First-principles data

bilayer of H-MoSeTe (Se-Mo-Te from the bottom) on H-MoSeTe (Te-Mo-Se from the bottom) in AbA BaB stacking, stacking listed bottom to top, anions in uppercase; LDA (remark: not checked against measurements); interlayer distance between facing atomic planes 3.012 Å; interlayer shear mode frequency in the rigid-layer approximation 17.3 1/cm; rigid-layer breathing mode frequency 31.1 1/cm
a bilayer of HfSSe (S-Hf-Se from the bottom) on HfSe2 in AbC AbC stacking, sites lettered from the bottom, anions in capitals, strained to a common lattice; LDA (remark: not checked against measurements; rough, as the gap is nearly or fully closed); interlayer distance between facing atomic planes 2.840 Å; potential step (top vacuum minus bottom vacuum) -25.0 mV; interlayer shear mode frequency in the rigid-layer approximation 16.4 1/cm; rigid-layer breathing mode frequency 32.1 1/cm
top-layer HfSSe (S-Hf-Se from the bottom) over bottom-layer GaSe, AbbA BcA stacking, sites labeled bottom to top, uppercase for anions and lowercase for cations, strained to the same lattice parameter; r2SCAN+rVV10 (remark: not checked against measurements); interlayer distance between facing atomic planes 3.177 Å; potential step (top vacuum minus bottom vacuum) -76.9 mV; interlayer shear mode frequency in the rigid-layer approximation 13.4 1/cm; rigid-layer breathing mode frequency 26.9 1/cm; net number of electrons transferred per unit area from the lower layer to the upper layer 0.44 ×10¹² cm⁻²
PtSSe-on-GaS bilayer, AbbA BaC stacked, with the PtSSe layer ordered Se-Pt-S upward, sites labeled bottom to top, uppercase for anions and lowercase for cations, strained to the same lattice parameter; rev-vdW-DF2 (remark: not checked against measurements; sensitive to the choice of valence shells); interlayer distance between facing atomic planes 3.163 Å
3R-like MoSi2N4 homobilayer with the stacking sequence AbBcBbA BcCaCcB, compressive normal stress of 8 GPa across the layers, letters run bottom to top, capital letters denote anions; r2SCAN+rVV10 (remark: not checked against measurements); interlayer distance between facing atomic planes 2.600 Å; potential step (top vacuum minus bottom vacuum) 331.3 mV; interlayer shear mode frequency in the rigid-layer approximation 31.8 1/cm; rigid-layer breathing mode frequency 63.4 1/cm; change in average atomic-site electrostatic potential from the bottom layer to the top layer 322.8 mV; net number of electrons transferred per unit area from the lower layer to the upper layer -7.93 ×10¹² cm⁻²
SnSSe (S-Sn-Se from the bottom) on SnSe2 bilayer with both layers on AbC sites, sites labeled bottom to top, uppercase for anions and lowercase for cations, strained to the same lattice parameter; r2SCAN+rVV10 (remark: not checked against measurements); interlayer distance between facing atomic planes 3.045 Å; potential step (top vacuum minus bottom vacuum) 210.9 mV; interlayer shear mode frequency in the rigid-layer approximation 17.5 1/cm; rigid-layer breathing mode frequency 26.9 1/cm; net number of electrons transferred per unit area from the lower layer to the upper layer 3.00 ×10¹² cm⁻²